Computed values

HSE06 run on rhombohedral LaAlO3 (R-3c, No. 167), F-on-O substitution paired with a vacant La site (FO–VLa), lowest-energy structure taken separately for each charge (remark: rough, as the host's stress is far from linear; not checked against measurements) finished: pressure coefficient of the transition level's height above the valence band (0/-1) = -2 meV/GPa, pressure coefficient of the transition level's depth below the conduction band (0/-1) = -7 meV/GPa
r²SCAN run on α-quartz SiO2 (P3221, No. 154), Mg-on-Si substitution paired with a N-on-O substitution (MgSi–NO), lowest-energy structure taken separately for each charge (remark: depends on the cell's size; its two charges lie on unlike sites or axes; not checked against measurements) finished: pressure coefficient of the transition level's height above the valence band (+1/0) = 14 meV/GPa, pressure coefficient of the transition level's depth below the conduction band (+1/0) = 79 meV/GPa